transition-state theory on r2SCAN+rVV10 gives the reaction O-H* + HfCp(NMe2)3 → O-Hf(C5H5)(NMe2)2* + HNMe2 (HfCp(NMe2)3 = (cyclopentadienyl)tris(dimethylamido)hafnium) at a full inhibitor layer of butyltrihydroxysilane (bound by Si(nBu)(OH)3 + H* → SiC4H11O2* + H2O; 2.8 per nm²), less one molecule per cell, on a-SiO2 (4.1 OH/nm²) (1.45 nm² supercell, gas pressure 10 Pa) (remark: not checked against measurements; one patch of a glass that a learned potential made; the slab has a lower form; with estimated vibrations) a log10(ν / s⁻¹) of the reaction out of the adsorbed state at 250 °C of 9.8 and a base-10 logarithm of the unimolecular rate constant from the adsorbed state in s⁻¹ at 250 °C of 12.3.
transition-state theory on r2SCAN+rVV10 gives the reaction HfCp(NMe2)3 → Hf(C5H5)(NMe2)2* + NMe2* (HfCp(NMe2)3 = (cyclopentadienyl)tris(dimethylamido)hafnium) at a full inhibitor layer of 1,3-dimethylimidazol-2-ylidene (bound by IMe → C5H7N2* + ½ H2; 3.4 per nm²) on clean tungsten (110) surface (1.48 nm² supercell, gas pressure 10 Pa) (remark: not checked against measurements; from a constrained structure, not a true saddle; the inhibitors move aside, over an unknown barrier; with estimated vibrations) a log10(ν / s⁻¹) of the reaction out of the adsorbed state at 250 °C of 8.2 and a base-10 logarithm of the unimolecular rate constant from the adsorbed state in s⁻¹ at 250 °C of -45.1.
transition-state theory on r2SCAN+rVV10 predicts that the reaction [C2H5S]* + Ru(EtCp)2 → EtCp* + [C2H5S]Ru(EtCp) (Ru(EtCp)2 = bis(ethylcyclopentadienyl)ruthenium) at a full inhibitor layer of diethyl disulfide (bound by Et2S2 → 2 C2H5S*; 2.5 per nm²) on bare Ru(0001) (1.57 nm² cell, gas at 10 Pa) (remark: not checked against measurements; from a constrained structure, not a true saddle; with estimated vibrations) has a log10(ν / s⁻¹) of the reaction out of the adsorbed state at 250 °C of 12.8 and a base-10 logarithm of the unimolecular rate constant from the adsorbed state in s⁻¹ at 250 °C of -23.8.
transition-state theory on r2SCAN+rVV10 predicts that the reaction H2 → H* + H* (with one H going to the surface's N) on clean (100) surface of TiN (1.16 nm² supercell, gas pressure 10 Pa) (remark: this method missed its lab check on barriers; with estimated vibrations) has a log10(ν / s⁻¹) of the reaction out of the adsorbed state at 250 °C of 12.2 and a base-10 logarithm of the unimolecular rate constant from the adsorbed state in s⁻¹ at 250 °C of 5.1.